First-principles data

- AlInNSb (space group R3m), neutral indium-on-aluminum antisite, 28-atom cell, from the pure elements: LDA (remark: doubtful: it includes the strain energy of another functional's geometry) formation energy E_f 1.3 eV
- Sc2Ge2S5 (space group P-3m1): rev-vdW-DF2 lattice parameter a 3.761 angstrom, c-axis lattice parameter 15.18 angstrom, density 3.533 g/cm3, nearest-neighbor distance averaged over all atoms 2.597 angstrom, average layer-to-layer distance 15.18 angstrom
- wurtzite boron monophosphide (11-20) surface, 6.3 Å film: r2SCAN ionization potential (IP) 5.9 eV
- cobalt copper telluride CoCuTe4 (space group P21/c), (001)-oriented surface, 9.5 Å film: vdW-DF vacuum work function 4.6 eV